Calculated properties

splitting of Ru(C2H4)Cl3* into co-products RuCl3* and C2H4* on the (0001) face of ruthenium / harmonic transition-state theory on RPBE//rev-vdW-DF2 (remark: further bonds break past the saddle) / log10 of the forward rate constant in s⁻¹ (200 °C): 7.2 / log10 of the forward rate constant in s⁻¹ (300 °C): 8.3 / log10 of the forward rate constant in s⁻¹ (400 °C): 9.0 / log10 of the backward rate constant in s⁻¹ (300 °C, per site at unit coverages): 8.7